Computed values

Calculations on a Cl atom (in BCl; bonded to B) of the adsorbed product of the step O-H* + O-BCl2* → (O)2BCl* + HCl (earlier: BCl3 binds at O-H and loses Cl as HCl) on hydroxylated α-Al2O3(0001) surface with 15.3 bridging OH groups per nm² (coverage 0.73 × 10¹⁴ cm⁻²) with r²SCAN+rVV10 (remark: the product may have lower forms) yield a length of the Cl–B bond of 1.97 Å.